Computed values

Within DFT-r2SCAN, Ni2PtB [Cmcm] is found to have a ΔE_f of -0.24 eV atom⁻¹. CoZn2Al6 [P-62m] was studied in DFT-r2SCAN, where its ΔE_f equals -0.10 eV atom⁻¹. C13H16N2O3 [P-1] was studied in r2SCAN+rVV10, where its ΔE_f equals -0.26 eV atom⁻¹. CsCuAlF6 [Imma] was studied in DFT-r2SCAN, where its ΔE_f equals -3.07 eV atom⁻¹. Within r2SCAN+rVV10, Rb3PmSm2S6 [C2/m] is found to have a ΔE_f of -2.15 eV atom⁻¹. RbLu(SeO4)2 [C2/m] was studied in DFT-r2SCAN, where its ΔE_f equals -1.68 eV atom⁻¹. Cs6Au3ClF2 [C2/m] was studied in r2SCAN+rVV10, where its ΔE_f equals -1.44 eV atom⁻¹. Within DFT-r2SCAN, Ac3UO6Cl3 [P6_3/m] is found to have a ΔE_f of -3.51 eV atom⁻¹. Within DFT-r2SCAN, CaMg14Ti [Pm] is found to have a ΔE_f of 0.06 eV atom⁻¹. Ca4PtBiO [I4mm] was studied in r2SCAN+rVV10, where its ΔE_f equals -1.55 eV atom⁻¹. Within r2SCAN+rVV10, C6H13NO4 [P2/c] is found to have a ΔE_f of -0.47 eV atom⁻¹. Within r2SCAN+rVV10, KCdPuCl6 [P-31c] is found to have a ΔE_f of -2.08 eV atom⁻¹. VMnRh6 [P4/mmm] was studied in DFT-r2SCAN, where its ΔE_f equals -0.33 eV atom⁻¹. V3Rh2Pt [P4/mmm] was studied in DFT-r2SCAN, where its ΔE_f equals -0.48 eV atom⁻¹. Within r2SCAN+rVV10, BaAgTeBr [P4/nmm] is found to have a ΔE_f of -1.49 eV atom⁻¹. PdCu6Zn2 [C2/m] was studied in DFT-r2SCAN, where its ΔE_f equals -0.13 eV atom⁻¹. Within r2SCAN+rVV10, Rb3NaU3Te8 [R-3m] is found to have a ΔE_f of -1.13 eV atom⁻¹. InPuCl4 [C2/c] was studied in r2SCAN+U, where its ΔE_f equals -1.93 eV atom⁻¹. Within DFT-r2SCAN, SrSiH [R-3m] is found to have a ΔE_f of -0.51 eV atom⁻¹. Within r2SCAN+rVV10, Tl2BiInCl6 [R3] is found to have a ΔE_f of -1.17 eV atom⁻¹. KRh2Se4 [P2/m] was studied in r2SCAN+rVV10, where its ΔE_f equals -0.66 eV atom⁻¹. Within DFT-r2SCAN, AgGa4Al5 [C2/m] is found to have a ΔE_f of 0.07 eV atom⁻¹. Sr7Sn3O2 [Cmmm] was studied in DFT-r2SCAN, where its ΔE_f equals -1.45 eV atom⁻¹. Ni2Ga [C2/m] was studied in DFT-r2SCAN, where its ΔE_f equals -0.33 eV atom⁻¹. Within DFT-r2SCAN, La2Rh2Cu [Immm] is found to have a ΔE_f of -0.61 eV atom⁻¹. Within DFT-r2SCAN, LaY3Ni8 [R3m] is found to have a ΔE_f of -0.33 eV atom⁻¹. Within r2SCAN+rVV10, Li2Cu2TiTe4 [C2/m] is found to have a ΔE_f of -0.63 eV atom⁻¹. Within r2SCAN+rVV10, Ba2NiCu2 [R-3m] is found to have a ΔE_f of 0.04 eV atom⁻¹. C3H4N4O2 [P21/c] was studied in r2SCAN+rVV10, where its ΔE_f equals -0.29 eV atom⁻¹. C13H16Cl3NO7 [P-1] was studied in r2SCAN+rVV10, where its ΔE_f equals -0.45 eV atom⁻¹. Within DFT-r2SCAN, Sr3In4Sn4 [Immm] is found to have a ΔE_f of -0.46 eV atom⁻¹. Li3PuAs2 [P-3m1] was studied in DFT-r2SCAN, where its ΔE_f equals -1.04 eV atom⁻¹.